Calculated properties

Q: What does rev-vdW-DF2 give for the reaction Ti(N(CH3)2)3Cp(NH)* → Ti(N(CH3)2)2Cp(NH)* + N(CH3)2* on N/Ti-terminated TiN(100)?
A: The Ti-N separation at the saddle point for the dissociating bond is 2.72 Å, the ν_imag of the transition state (magnitude, slab frozen) is 59 1/cm, the net adsorbate charge at the transition state from Bader analysis is -1.17 e and the E_ZPE(TS) − E_ZPE(IS) is -0.02 eV.